Computed values

At the HSE06 hybrid DFT level, S on N's site next to Si on Al's site in wurtzite AlN [P63mc] (charge +1, spin 1/2, about Cs symmetry, nucleus: Al with 4 N at 1.87 to 1.90 Å, 4.94 Å from the atom with the most spin, mean of 2 alike) (remark: the isotropic part lacks core polarization) shows a ²⁷Al Fermi contact coupling A_iso of 22.8 MHz and an axial part b of the aluminum-27 hyperfine interaction (A∥ = A_iso + 2b) of 1.16 MHz.